Computed values

Calculations on the polar Pca2₁ phase of Hf0.75Zr0.25O2 with 3.12 cat.% Si (zero stress, one Hf23Zr8SiO64 special quasirandom structure (SQS)) with r2SCAN+rVV10 yield an effective coordination number of Si of 5.3, a mean interatomic distance from Si to its bonded neighbors of 1.815 Å, an effective coordination number of Hf of 6.6, a mean interatomic distance from Hf to its bonded neighbors of 2.124 Å, an effective coordination number of Zr of 6.7 and a mean interatomic distance from Zr to its bonded neighbors of 2.142 Å.